Calculated properties

r2SCAN + Landauer transport predicts that the bcc Mo(110) / D019 Al3Y(0001) junction (lower crystal first, 20:4 ratio of surface cells, max. strain 2.4%, 24° between close-packed directions of adjacent crystals) (remark: this method missed its lab check on sharp joins of pure metals; an idealized interface) has a Sharvin-corrected specific resistance of 1.99 fΩ m², a mean electron reflectivity seen from the lower Mo of 74.5 %, a mean interface reflection probability for electrons from the upper Al₃Y of 45.3 % and a ballistic Landauer conductance per unit area of 0.3009 ×10¹⁵ S/m².
r2SCAN+rVV10 gives EtSH/W(110) (clean surface) (intact molecule, surface coverage 0.88 nm^-2) (remark: at best metastable, as a reacted form is lower in r2SCAN+rVV10) a net Bader charge of the adsorbate of -0.20 e and an adsorption-induced work function change of -1.01 eV.
harmonic transition-state theory on RPBE//rev-vdW-DF2 predicts that HN(CH₃)₂_ads → N(CH₃)₂_ads + H_ads on silicon-terminated CoSi₂(111) has a decadic logarithm of the forward rate coefficient in s⁻¹ at 200 °C of 5.2, a decadic logarithm of the forward rate coefficient in s⁻¹ at 300 °C of 6.7, a decadic logarithm of the forward rate coefficient in s⁻¹ at 400 °C of 7.8, a log10(k_rev/s⁻¹) at 300 °C, per site at unit coverages of 7.7 and a log₁₀ of the surface reaction probability per collision from the gas phase at 300 °C of -7.0.
r2SCAN meta-GGA gives an O atom (bonded to 1 In and 3 Zn; 2.68 Å from the defect) at an O vacancy (charge 0; the missing O was bonded to 1 In, 1 Ga and 2 Zn; nearest metals Ga at 1.7 Å, In at 1.9 Å, Zn at 2.4 Å, Zn at 2.9 Å and Zn at 2.9 Å) in amorphous In-Ga-Zn oxide (In:Ga:Zn = 3:1:2) (remark: such values missed their lab check; a learned potential made the glass; includes a lasting rearrangement of the glass) a NQCC C_Q for ¹⁷O of -1.25 MHz and a quadrupolar asymmetry of 0.83.